Computed values

## regular O site near the Si$_{4}$O$_{5}$N$_{2}$/Si(001) interface, 0.6 Å into the Si from interface 2, total charge +1, reaction: H in a bond of the channel → H on the interface's O
HISS + transition-state theory with a kT/h prefactor results
remark: one path at one site in one model; an end point may not be fully relaxed; more than one step, with one saddle converged; the reactants have a lower arrangement; not checked against measurements
decadic logarithm of the forward rate constant in 1/s, corrected for zero-point energy, at 125 °C: -9.0
decadic logarithm of the forward rate constant in 1/s, corrected for zero-point energy, at 400 °C: 0.2

## bare 4H-SiC(11-20), etch step XeF2(g) → F (on 1 Si) + XeF (on 1 C) (XeF2 breaking its Xe-F bond), 1.07 nm² cell
RPBE//r²SCAN+rVV10 results
remark: not checked against measurements
reaction energy relative to the separated reactants: -3.13 eV

## amorphous In-Zn oxide (In:Zn = 1:2), O atom (bonded to 1 In and 3 Zn; 3.52 Å from the defect) at an O vacancy (charge +2; the missing O was bonded to 1 In and 3 Zn; nearest metals Zn at 2.0 Å, Zn at 2.1 Å, Zn at 2.5 Å, In at 2.8 Å and In at 2.9 Å)
r2SCAN meta-GGA results
remark: such values missed their lab check; a learned potential made the glass; includes a lasting rearrangement of the glass
electric quadrupole coupling constant C_Q of the O-17 nucleus: -1.64 MHz
EFG asymmetry parameter η: 0.36

## otherwise clean GaAs(001) with the α variant of the centred 4×4 reconstruction, reaction CH3* + H* → CH4(g) (recombinative desorption) at the two atoms of one dimer (Ga-CH3 and As-H), middle dimer in its block, cell area 1.28 nm²
r²SCAN+rVV10 results
remark: the surface rearranged as it relaxed
transition-state interatomic distance of the C–H bond made in the reaction: 1.55 Å
TS bond length of the Ga–C bond that is cleaved: 2.14 Å
TS bond length of the As–H bond that is cleaved: 1.87 Å
ν$_{i}$(TS), lower bound: 1213 cm-1